Simulation summary

Within r2SCAN meta-GGA, RuB (P-6m2) (at 600 K) (remark: metallic, and in good metals electrons carry most of the heat; by r2SCAN, their part is 110 W/(m K) at 300 K; the lattice part leaves out scattering by electrons, so may be too high) is found to have a lattice thermal conductivity (kL) of 40 W/m·K, a phonon thermal conductivity of the isotopically pure crystal of 51 W/m·K, a phonon thermal conductivity for a grain size of 100 nm of 28 W/m·K, a thermal diffusivity of the lattice of 10 mm²/s, an isochoric heat capacity Cv of 3.79 MJ/(m³ K) and an anharmonic linewidth/frequency (heat-capacity-weighted, %) of 0.78. Within r2SCAN meta-GGA, Al6Ge5 (R-3c) (at 600 K) is found to have an a-axis lattice thermal conductivity of 2.9 W/m·K, a b-axis lattice thermal conductivity of 2.9 W/m·K and a c-axis lattice thermal conductivity of 3.3 W/m·K. AuPS2 (Pm) (600 K) was studied in r2SCAN+rVV10, where its lattice thermal conductivity (kL) equals 4.5 W/m·K, its phonon thermal conductivity of the isotopically pure crystal equals 4.5 W/m·K, its phonon thermal conductivity for a grain size of 100 nm equals 3.7 W/m·K, its thermal diffusivity of the lattice equals 2.5 mm²/s, its isochoric heat capacity Cv equals 1.82 MJ/(m³ K) and its anharmonic linewidth/frequency (heat-capacity-weighted, %) equals 4.5. Within r2SCAN+rVV10, the cesium palladium antimonide Cs2PdSb2 (Cmcm) (300 K) is found to have a lattice thermal conductivity (kL) of 0.38 W/m·K, a phonon thermal conductivity of the isotopically pure crystal of 0.38 W/m·K, a phonon thermal conductivity for a grain size of 100 nm of 0.33 W/m·K, a thermal diffusivity of the lattice of 0.36 mm²/s, an isochoric heat capacity Cv of 1.06 MJ/(m³ K) and an anharmonic linewidth/frequency (heat-capacity-weighted, %) of 6.0.